Calculated properties

With r2SCAN+U, we obtain for MnAlO4 [I41md] a L* (CIELAB colour) of 54, a color coordinate a* of -3, a b* of -3 and a CIELAB chroma C* of 4.